compound & space group & case & functional & remark & result \\
\hline
As2SO & P-1 & - & optB88-vdW & - & DOS within ~0.4 eV of EF 0.172 states/eV per atom \\
Nb2Ti5C6N & #1 & neutral antisite nitrogen on the carbon sublattice (site 4 of 6), 28-atom supercell & mBEEF & - & DOS within ~0.4 eV of EF 0.290 states/eV per atom \\
AuYSi & #194 & neutral yttrium vacancy, 24-atom supercell & HSE06 & - & DOS within ~0.4 eV of EF 0.371 states/eV per atom \\
VFe6Ga & P4/mmm & Cd substituting for Ga, 1 in 4 & r2SCAN+rVV10 & doubtful & DOS within ~0.4 eV of EF 0.584 states/eV per atom; spin polarization near EF -26.09 %; net spin magnetic moment per cell 52.58 Bohr magnetons; highest spin moment of any atom 2.740 Bohr magnetons \\
Mg2PtGd5La & #38 & - & PBEsol & - & DOS within ~0.4 eV of EF 2.122 states/eV per atom; spin polarization near EF -43.02 %; highest spin moment of any atom 6.985 Bohr magnetons \\
AlFeRuMn & #160 & - & HISS & - & DOS within ~0.4 eV of EF 0.269 states/eV per atom; spin polarization near EF -10.95 %; highest spin moment of any atom 3.983 Bohr magnetons \\
Y3Rh4In7 & P-1 & neutral Y-on-Rh antisite (9-fold site), 28-atom cell & PBEsol & - & DOS within ~0.4 eV of EF 0.532 states/eV per atom \\
4Hb-TaSe2 & #194 & substitutional silicon on the selenium site (site 1 of 2), 1-in-24 replacement & rVV10 & - & DOS within ~0.4 eV of EF 0.562 states/eV per atom \\
Cu3Ru4O12 & #204 & - & PBEsol & - & DOS within ~0.4 eV of EF 0.709 states/eV per atom \\
GaAu2Sr5 & #69 & substitutional cadmium on the gallium site, 1-in-4 replacement & PBEsol & - & DOS within ~0.4 eV of EF 0.784 states/eV per atom \\
cubic Laves phase Al2La & #227 & substitutional cadmium on the aluminum site, 1-in-32 replacement & r2SCAN+SOC & - & DOS within ~0.4 eV of EF 0.514 states/eV per atom \\
Ga2Ir4Ca4SiGe & #107 & - & HSE12 & - & DOS within ~0.4 eV of EF 0.319 states/eV per atom \\
AlB2-type MgB2 & - & substitutional niobium on the magnesium site, doped with 12.5% niobium & LDA & - & DOS within ~0.4 eV of EF 0.282 states/eV per atom \\
Na2Co2Ca3BaN2 & #69 & - & r²SCAN & - & DOS within ~0.4 eV of EF 0.520 states/eV per atom; E_mix (ref. Ba2CoNaN and Ca2CoNaN, both P4/mmm) 35.35 meV/atom \\
Cu3Sn & P63/mmc & - & MGGAC & - & DOS within ~0.4 eV of EF 0.277 states/eV per atom \\
Al2AuAg7Sb & #8 & - & HSE06 & - & DOS within ~0.4 eV of EF 0.248 states/eV per atom \\
V3Ta4 & #191 & neutral tantalum vacancy (15-fold site), 28-atom supercell & PBEsol & - & DOS within ~0.4 eV of EF 1.135 states/eV per atom \\
Hf2Sn2S5Te3 & Cm & neutral Te vacancy (4-fold site), 36-atom cell & LDA & - & DOS within ~0.4 eV of EF 0.219 states/eV per atom \\
Ga2NiPtSr & #129 & neutral antisite nickel on the gallium sublattice (4-fold site), 30-atom supercell & HISS & - & DOS within ~0.4 eV of EF 0.382 states/eV per atom \\
CuPdHf4 & #123 & neutral antisite palladium on the copper sublattice, 54-atom supercell & MS-PBEl & - & DOS within ~0.4 eV of EF 0.646 states/eV per atom \\
Ni7Ge & Fm-3m & - & PBEsol & - & DOS within ~0.4 eV of EF 1.301 states/eV per atom; spin polarization near EF -35.73 %; highest spin moment of any atom 0.512 Bohr magnetons \\
Sc4Ge3 & #220 & substitutional indium on the germanium site, 1-in-12 replacement & PBEsol & doubtful: the average over energy may be far from the value at the Fermi level itself, and can even change the other way & DOS within ~0.4 eV of EF 0.497 states/eV per atom \\
Sc8Te3Se5 & Imm2 & - & r²SCAN & - & DOS within ~0.4 eV of EF 0.584 states/eV per atom; E_mix (ref. ScTe and ScSe, both P63/mmc) 46.85 meV/atom \\
L12 Ni3Ge & Pm-3m & Bi substituting for Ge, 1 in 8 & optB86b-vdW & - & DOS within ~0.4 eV of EF 0.634 states/eV per atom \\